Simulation summary

Q: What does PBE0-D3(BJ)//ωB97X-D3(BJ) give for the gas-phase oxygen transfer Ir(EtCp)(CO) + N2O → IrO(EtCp)(CO) + N2 (remark: the same calculation in ωB97M-V missed its lab check on transition metals' reaction enthalpies; strong spin-orbit coupling is left out)?
A: The reaction enthalpy at 298 K is -209.7 kJ/mol.

Task: estimate the r2SCAN-D4//ωB97X-D3(BJ) result for the vapor-phase oxidative addition (OA) step CoCl2 + CH4 → CoH(CH3)Cl2 (remark: the same calculation in ωB97M-V missed its lab check on transition metals' reaction enthalpies; spin-contaminated; a species has a lower, rearranged form).
Answer: reaction enthalpy at 298 K 132.2 kJ/mol